Simulation summary

Task: estimate the DFT (r2SCAN) result for a Hf atom (bonded to 6 O at 2.03 to 2.19 Å; bonded to the added O; 3.6 Å into the amorphous HfO2 from the electrode's outer plane) at interstitial O (2.2 Å into the amorphous HfO2 from the electrode's outer plane) in a stack of amorphous HfO2 between TaN(001) electrodes with 4.8 more O per nm² (remark: one small model of the interface; the stack has a lower, rebuilt form).
Answer: Hf Bader charge (ground state) 2.69 e

Q: What does r2SCAN on r2SCAN+rVV10 geometries give for a surface Hf atom (bonded to 5 F and O, and to O of the adsorbate; 0.8 Å below the adsorbate-free surface's top heavy atom) beside intact adsorbed acetylacetone (enol) on surface-fluorinated (-111)-oriented monoclinic HfO2 (fluorine areal density 18.3 nm⁻²) (adsorbed at an areal density of 0.76/nm²) (remark: the surface is metastable, as it has a lower form; a bond of the surface opens)?
A: The Hf Bader charge (ground state) is 2.80 e and the Hf Bader charge (core-hole state, incl. hole charge) is 2.97 e.

Q: What does r2SCAN on r2SCAN+rVV10 geometries give for a Hf atom (in Cl2HfO; bonded to O and 2 Cl, and to 2 O of the surface) of the adsorbed product of the step O-HfCl3* + O → O-HfOCl2* + Cl (earlier: HfCl4 binds at O-H and loses Cl as HCl) on α-cristobalite SiO2(101) with 4.9 single silanols per nm² (coverage 0.61 per nm²) (remark: the product may have lower forms; less sure, as electrons probably drifted into a level that the hole pulls down)?
A: The Hf Bader charge (core-hole state, incl. hole charge) is 2.58 e and the increase in the adsorbate's Bader electron population with the core hole (an overestimate of the charge transfer) is 0.41.

Q: What does r2SCAN on r2SCAN+rVV10 geometries give for a Hf atom (bonded to 4 N, and to O of the surface) of intact adsorbed Hf(NMe2)4 on amorphous InGaZnO4 bearing 6.9 OH groups per square nanometer (adsorbed at an areal density of 0.86/nm²) (remark: one small patch, and a learned potential made the glass; the surface is metastable, as it has a lower form)?
A: The Hf Bader charge (ground state) is 2.41 e, the Hf Bader charge (core-hole state, incl. hole charge) is 2.40 e and the increase in the adsorbate's Bader electron population with the core hole (an overestimate of the charge transfer) is 0.19.